According to r2SCAN+rVV10, the ligand transfer O* + TaF5 → O-TaF4* + F*, which hands F to a top In atom (originally bonded to 5 O) on bare bixbyite In2O3(111) (1.78 nm² cell) (remark: the ligand ends on another atom) has a fluorine-indium distance in the product between the atoms that were meant to bond of 3.60 Å and a d_Ta-O (new bond, product) of 2.03 Å.